First-principles data

When the B_{Ga}-B_{Ga} complex in wurtzite GaN (space group P6_3mc) (charge +1, spin 1/2, about C1 symmetry, nucleus: Ga with 4 N at 1.94 to 2.00 Å, 3.26 Å from the atom with the most spin) is calculated with hybrid DFT (HSE06), the e²qQ/h for ⁶⁹Ga is 7.42 MHz, the η_Q is 0.75, the spin density integrated over the atom's Voronoi cell is -0.002 electrons, the s-projected spin magnetization within the atom's PAW sphere is -0.001 electrons and the net p-electron spin within the atom's projector augmented-wave sphere is -0.001 electrons.

When a Va_{Ga} center in β-Ga2O3 (space group C2/m) (charge +1, spin 1, on the Ga site with 4 O at a mean 1.84 Å, about C1 symmetry, nucleus: Ga with 6 O at 1.90 to 2.12 Å, 1.97 Å from the atom with the most spin) is calculated with hybrid DFT (HSE06) (remark: a lower, rearranged state exists; the state is in doubt), the e²qQ/h for ⁶⁹Ga is 18.3 MHz, the η_Q is 0.04, the spin density integrated over the atom's Voronoi cell is -0.007 electrons, the s-projected spin magnetization within the atom's PAW sphere is -0.005 electrons, the net p-electron spin within the atom's projector augmented-wave sphere is -0.008 electrons and the d-orbital spin population in the atom's PAW sphere is 0.001 electrons.

When a Zn_{In} center in InGaZnO4 (space group P2/m) (Ga and Zn ordered in rows, charge 0, spin 1/2, on the In site with 6 O at a mean 2.19 Å, about C2h symmetry, nucleus: Ga with 5 O at 1.87 to 2.17 Å, 3.89 Å from the atom with the most spin, mean of 2 alike) is calculated with r²SCAN on HSE06 geometries, the e²qQ/h for ⁶⁹Ga is 7.64 MHz and the spin density integrated over the atom's Voronoi cell is -0.001 electrons.